compound  space group  system  method  remark  result
rhodium monosilicide  P2<sub>1</sub>3, no. 198  isolated [100] nanowire with a diameter of 0.84 nm, made, wire stoichiometry Rh<sub>10</sub>Si<sub>10</sub>, 20 atoms in the 1D unit cell  r²SCAN  not checked against measurements  E − E<sub>bulk</sub> per atom at 0 K 0.687 eV per atom; surface excess energy based on nominal area at 0 K 1.79 J/m^2
LaNiGa  P2<sub>1</sub>/c, no. 14  crystal structure from r²SCAN, cell edges a, b, c in order of increasing length  r2SCAN + spin-orbit coupling + Boltzmann transport with a constant mean free path  not checked against measurements  three-axis average of the transverse orbital MR at a field-mean free path product of 100 T nm 3.1 %; three-axis average of the transverse orbital MR at a field-mean free path product of 1000 T nm 87 %; orbital Δρ<sub>∥</sub>/ρ<sub>0</sub> averaged over three axes at Bℓ = 100 T·nm 1.2 %; orbital Δρ<sub>∥</sub>/ρ<sub>0</sub> averaged over three axes at Bℓ = 1000 T·nm 21 %
hydrogen interstitial (H_i) in amorphous Ga-Zn oxide with Ga:Zn = 1:2  -  realization no. 7 of the 156-atom cell  r2SCAN + transition-state theory  a learned potential made the glass; the activation energy is too high, to judge by measurements  log10 of the defect diffusion coefficient in cm²/s at 100 °C, with the Fermi level at the CBM and trapping at charge -1 -19.7; log10 of the defect diffusion coefficient in cm²/s at 200 °C, with the Fermi level at the CBM and trapping at charge -1 -15.7; log10 of the defect diffusion coefficient in cm²/s at 300 °C, with the Fermi level at the CBM and trapping at charge -1 -13.2; log10 of the defect diffusion coefficient in cm²/s at 400 °C, with the Fermi level at the CBM and trapping at charge -1 -11.4
wurtzite AlN with Sc on 25% of the cation sites, with the dopants confined to every second basal plane  -  stress-free, Al36Sc12N48 cell, uniform polarization reversal through the layered hexagonal structure  r2SCAN+rVV10  -  cell volume per cation at the saddle point 21.45 Å^3; transition-state c/a ratio 1.288; calculated bandgap energy (at the transition state) 2.8 eV
3C-SiC  F-43m  N on C's site next to a vacancy of Si, 3C polytype, charge 0, spin 3/2, about C3v symmetry, nucleus: Si with 4 C at 1.84 to 1.90 Å, 1.84 Å from the atom with the most spin, mean of 3 alike  HSE06  a state with opposed spins is lower; not HSE06's ground state; the isotropic part lacks core polarization  Fermi-contact hyperfine coupling a for silicon-29 11.1 MHz; b(²⁹Si) (A∥ = a + 2b) 0.15 MHz
amorphous phase of In-Ga-Zn-O with 2:1:3 cation stoichiometry  -  H atom (of a hydroxyl; nearest O at 0.972 and 2.32 Å; its O has Zn at 2.01 Å (which has 4 O), Zn at 2.12 Å (4 O), In at 2.34 Å (5 O)) at interstitial H (charge -1; as a hydroxyl; nearest metals Zn at 2.4 Å, Zn at 2.6 Å, In at 2.7 Å, In at 2.7 Å and Zn at 2.8 Å)  r²SCAN  such values missed their lab check, which had only other elements; a learned potential made the glass; it may ionize in a larger cell; metals trap two of the electrons, and in HSE06 such forms are almost never as stable as charge +1; includes a lasting rearrangement of the glass  ²H quadrupole coupling constant C_Q 0.283 MHz; η<sub>Q</sub> 0.04
surface reaction Ru(cyclo[CCHCHCHCHCH])_ads → Ru_ads + cyclo[CCHCHCHCHCH]_ads on Ru(0001)  -  -  optB88-vdW//rev-vdW-DF2  the same calculation in rev-vdW-DF2 missed its lab check  activation barrier relative to the adsorbed reactant 0.36 eV
amorphous HfAl2O5  -  reaction Al-O + H2O → Al-OH + H-O of one molecule with one Al-O bond, at one 1.75 Å bond picked as typical, with the attacked Al bonded to 4 O, and the leaving O to 1 Al and 2 Hf at angles of 96° and 126° to the bond  r2SCAN+rVV10  a learned potential made the glass; other bonds change too; includes a lasting rearrangement of the glass  ΔE<sub>ZPE</sub> (free gas + empty glass → pre-reactive complex) 0.11 eV
OsAl  Pm-3m, no. 221  H<sub>i</sub>, H absorbed from H<sub>2</sub> gas into its preferred site, coordinated to 2 Os and 2 Al  RPBE on rescaled r2SCAN geometries  not checked against measurements  energy of solution ΔE<sub>sol</sub> (ZPE not included) 0.72 eV; impurity solution energy after r2SCAN zero-point correction 0.83 eV
gaseous VMe4  -  -  PBE0-D3(BJ)  -  R(V-C), central atom-ligand 2.007 angstrom; IAO net atomic charge on the central vanadium atom 1.34 e; Bader charge of the central V atom 1.74 e
isolated neutral He–Co atom pair  -  lowest state found, impact parameter b = 0, vs. E<sub>cm</sub>  scalar-relativistic CCSD(T)  not checked against measurements  turning-point distance for a collision energy of 3 eV 1.247 angstrom; turning-point distance for a collision energy of 10 eV 0.975 angstrom; turning-point distance for a collision energy of 30 eV 0.757 angstrom; turning-point distance for a collision energy of 100 eV 0.530 angstrom; turning-point distance for a collision energy of 300 eV 0.3623 angstrom; turning-point distance for a collision energy of 1000 eV 0.2203 angstrom
amorphous phase of In-Ga-Zn-O with 10:1:1 cation stoichiometry  -  O atom (bonded to 4 In; 2.57 Å from the defect) at an O vacancy holding two H (charge 0; as two H on metals; the missing O was bonded to 2 In, 1 Ga and 1 Zn; nearest metals Ga at 2.2 Å, Zn at 2.2 Å, In at 2.2 Å, In at 2.3 Å and In at 3.6 Å)  r²SCAN  such values missed their lab check; a learned potential made the glass  ¹⁷O quadrupolar coupling constant C_Q -3.28 MHz; η<sub>Q</sub> 0.35
the reaction SiF4* → SiF3* + F* on Ni/Si-terminated NiSi(111)  -  -  harmonic transition-state theory on rev-vdW-DF2  this method missed its lab check on barriers  base-10 logarithm of the forward reaction rate constant in s⁻¹ at 200 °C 4.3; base-10 logarithm of the forward reaction rate constant in s⁻¹ at 300 °C 5.6; base-10 logarithm of the forward reaction rate constant in s⁻¹ at 400 °C 6.5; log10 of the reverse reaction rate per site in s⁻¹ at unit coverages and 300 °C -3.2; log10 γ at 300 °C, γ = reaction probability per gas-surface collision -7.6
CoSi  P213  randomly placed interstitial C atoms, 3.1 per 100 lattice sites, atoms at rest, averaged over directions  r2SCAN + Kubo-Greenwood on PBEsol geometries  not checked against measurements; unreliable and perhaps mostly an artifact, as the method gives even the perfect crystal a sizable resistivity; the host has few or slow carriers, so it may be off severalfold; the interstitials may not be on their most stable site; another site could change it twofold or more  residual (zero-temperature) resistivity 417 μΩ-cm; specific residual resistivity of the defects ρ<sub>0</sub>/c 130 μΩ cm per % of sites
the aqueous cleavage of the Si-O bond of Si(OH)3-OSi(OH)3 (a cluster model of SiO2) by OH⁻  -  no further explicit waters, etchant at 1 mol/L, associative path  PBE0-D3(BJ)/SMD//B3LYP-D4  this method missed its lab check; with so few waters the separated reactants lie too high, so the etchant seems too reactive  ΔG‡ at 25 °C (maximum rise in G from the reactants or any prior minimum) 41.9 kJ/mol; per-bond log10 TST rate (rate in s⁻¹) for 1 M etchant at T = 25 °C 5.5
clean Si(111)-2×2 with adatoms  -  gain peak (mostly the antisymmetric C-H stretch of CH3 bonded to Si) in the infrared difference spectrum (after less before, reacting groups only, field normal to the surface, 20 cm-1 line width) of the step SiH3CH3(g) → SiH2CH3* + H* (at an adatom and the nearest rest atom (bare Si and bare Si)), computational cell 1.5 nm² in area  r2SCAN+rVV10  the product may have lower forms  vibrational frequency in the harmonic approximation 3105 cm-1
hydroxylated monoclinic ZrO<sub>2</sub>(-111) (bridging OH density 4.5 nm⁻²)  -  band of the O-H stretch of OH bonded to two Zr (the lower in wavenumber of 2 such; one mode per cell) at the reacting site after the step O-H* + HfCl4 → O-HfCl3* + HCl, computational cell 1.3 nm² in area  rev-vdW-DF2  not checked against measurements; the product may have lower forms  I<sub>IR</sub> per cell (E ⊥ surface) 20 km/mol
the gas-phase reaction [GaCl2(NH2)]2 → 2 GaCl2(NH2)  -  -  a collision-limit estimate on ωB97M-V//PBE0-D3(BJ)  not checked against measurements  log10(k∞,max/s⁻¹) at 200 °C -3.9; log10(k∞,max/s⁻¹) at 300 °C 0.5; log10(k∞,max/s⁻¹) at 400 °C 3.6
amorphous In-Ga oxide (In:Ga = 3:1)  -  O atom (bonded to 2 In and 1 Ga; 3.64 Å from the defect) at interstitial H (charge +1; as a hydroxyl; nearest metals Ga at 2.4 Å, In at 2.5 Å, Ga at 2.5 Å, In at 2.6 Å and In at 3.3 Å)  LAK on r2SCAN geometries  such values missed their lab check; a learned potential made the glass  ¹⁷O quadrupolar coupling constant C_Q 5.90 MHz
a-InGaZnO<sub>4</sub> (cooling rate 270 K/ps)  -  O atom (bonded to 3 In; 4.00 Å from the defect) at an O vacancy (charge +2; the missing O was bonded to 1 In, 1 Ga and 2 Zn; nearest metals Ga at 2.2 Å, In at 2.4 Å, Zn at 2.7 Å, Zn at 2.9 Å and Ga at 3.3 Å)  HSE06 on r2SCAN geometries  such values missed their lab check; a learned potential made the glass  ¹⁷O quadrupolar coupling constant C_Q 4.05 MHz
Si<sub>2</sub>N<sub>2</sub>O in the amorphous state  -  reaction Si-O + HBr → Si-Br + H-O of one molecule with one Si-O bond, one bond selected for low TS and product energies, r = 1.63 Å, CN(attacked Si) = 3 O + 1 N, CN(leaving O) = 2 Si, angle at the leaving atom 120°  r2SCAN+rVV10  barely checked against measurements; a learned potential made the glass; probably about 0.2 eV too low, to judge by coupled cluster on molecules; the attacked bond doesn't fully break  ΔE‡ (relative to the separated gas molecule and glass) 0.47 eV; reaction barrier measured from the molecule's most stable state beside the bond 0.23 eV
(La, Ce)-codoped HfO<sub>2</sub> in the antipolar Pbca structure (6.25% and 3.12% cation substitution, respectively, with compensating vacancies at 1.56% of O sites)  -  relaxed lattice parameters and positions (zero stress), one Hf<sub>29</sub>La<sub>2</sub>CeO<sub>63</sub> SQS, no configurational averaging  PBEsol  not checked against measurements  pseudocubic short-axis length 5.036 angstrom; intermediate pseudocubic lattice constant 5.113 angstrom; longest pseudocubic lattice parameter 5.251 angstrom
copper dialuminide  I4/mcm, no. 140  P<sub>i</sub>  r²SCAN  not checked against measurements  formation energy relative to the most stable P site in the extreme Cu-rich limit, where a native defect has zero formation energy 0.82 eV; formation energy relative to the most stable P site in the extreme Al-rich limit, where a native defect has zero formation energy 0.71 eV; ΔE<sub>f</sub> relative to the most stable P site (midpoint chemical potentials) 0.60 eV
freestanding anatase-phase (I41/amd) TiO<sub>2</sub> nanosheet with (101) faces and 4 cation layers  -  (2×1) surface cell of 39 Å², 2 NH<sub>3</sub> adsorbed per side  r2SCAN+rVV10  not checked against measurements  surface energy σ (mean of both faces, relative to the crystal and free NH3 at 0 K) 0.0 J/m^2
polar orthorhombic (Pca21) HfO2 with Er on 18.8% of the cation sites and compensating vacancies on 4.69% of the O sites  -  stress-free, one quasi-random Hf26Er6O61 cell, single domain, axis 1 the long one and 3 along the polarization as counted from fluorite  r2SCAN+rVV10  not checked against measurements; the polar phase is strongly distorted; functionals disagree widely  e33 -0.02 C/m2
the gas-phase reaction Hf(NEtMe)4 + H2S → Hf(NEtMe)3(SH) + HNEtMe  -  -  PBE0-D3(BJ)  not checked against measurements  heat of reaction at 298 K (ΔH, negative if exothermic) -47.9 kJ/mol; entropy of reaction at 298 K and 1 bar 28 J/(mol K)
L10 PtZn  P4/mmm  -  r2SCAN + Boltzmann transport with electron-phonon scattering  this method missed its lab check on Hall coefficients for a constant mean free path  ordinary Hall coefficient R<sub>0</sub> at 295 K in a weak field parallel to a (negative for electron-like carriers) 0.015 ×10⁻¹⁰ m³/C; ordinary Hall resistivity per unit field ρ<sub>H</sub>/B at 295 K for weak B along c (negative for electron-like conduction) 1.98 ×10⁻¹⁰ m³/C; direction-averaged initial slope dρ_H/dB of the ordinary Hall resistivity at 295 K (negative if electron-like) 0.669 ×10⁻¹⁰ m³/C; phonon-limited μ<sub>H</sub> at 295 K (from directional averages) 22 cm2/V·s
isolated neutral Cl–Te atom pair  -  spin-polarized (unrestricted), lowest state found  scalar-relativistic r2SCAN  -  N↑ − N↓ at 0.25 Å separation 1; N↑ − N↓ at 0.3 Å separation 3; N↑ − N↓ at 0.35 Å separation 1; N↑ − N↓ at 0.4 Å separation 1; N↑ − N↓ at 0.45 Å separation 1; N↑ − N↓ at 0.5 Å separation 3
Ni(CH3CH(CH2)NCHCHNCH(CH3)CH3)(iPr-dad) adsorbed on Ni-terminated δ-Ni2Si(100) (axes b < a < c)  -  iPr-dad: 1,4-diisopropyl-1,4-diazabutadiene  rev-vdW-DF2  -  d<sub>min</sub>(Ni–Si), adsorbate Ni to surface Si 2.32 angstrom; shortest Ni_ads–Ni_surf distance 2.42 angstrom; d<sub>min</sub>(C–Ni), adsorbate C to surface Ni 1.98 angstrom; d<sub>min</sub>(N–Ni), adsorbate N to surface Ni 1.90 angstrom; d<sub>min</sub>(C–Si), adsorbate C to surface Si 2.01 angstrom; maximum C-C bond length within the adsorbate 1.53 angstrom
O-site Cl in amorphous In-Zn mixed oxide ([In]:[Zn] = 1:3)  -  E<sub>F</sub> at the CBM, chemical potentials referenced to ½Cl<sub>2</sub> and ½O<sub>2</sub>  r²SCAN  a learned potential made the glass; not checked against measurements; some sites trap no further electrons  standard deviation of the formation energy over sites, charge state +1 0.46 eV
bare Al(111)  -  surface Al atom (bonded to 6 Al, and to N of the adsorbate; 0.6 Å above the adsorbate-free surface's top heavy atom) beside the adsorbed product of the step SiMe3(NMe2) → SiMe3* + NMe2*, coverage 0.91 per nm²  r2SCAN ΔSCF on r2SCAN+rVV10 geometries  its lab check passed, but had no case like this; the product may have lower forms  Al 2p3/2 XPS peak position on a Fermi-referenced binding-energy scale calibrated with one measured line 72.74 eV; binding energy offset of the aluminum 2p3/2 photoemission peak from the substrate's own peak 0.09 eV; initial-state contribution to the Al 2p3/2 core-level shift relative to the substrate peak -0.04 eV; relaxation contribution to the Al 2p3/2 chemical shift with respect to the substrate peak 0.13 eV
H-passivated Si<sub>0.75</sub>Ge<sub>0.25</sub>(001)-(2×1) strained to the Si lattice constant (−1.0%)  -  reaction Si3H8(g) + H* → SiH3* + Si2H6(g) (exchange with a surface group; the molecule's Si atom gives one of its own H atoms to the leaving group, and takes the surface's) at a surface Si atom, slab model with a 2.36 nm² lateral cell  transition-state theory on ωB97M-V//r2SCAN+rVV10 with a CCSD(T) cluster correction  not checked against measurements; one random arrangement of the alloy  log10 of the reaction rate per free site in s⁻¹ from the gas at 1 Torr and 400 °C -10.1; log10 of the reaction rate per free site in s⁻¹ from the gas at 1 Torr and 600 °C -7.4; log10 of the reaction rate per free site in s⁻¹ from the gas at 1 Torr and 800 °C -5.6; log10 of the reaction rate per free site in s⁻¹ from the gas at 1 Torr and 1000 °C -4.3; log10 of the rate constant in s⁻¹ from the adsorbed state at 400 °C -2.3; log10 of the rate constant in s⁻¹ from the adsorbed state at 600 °C 1.3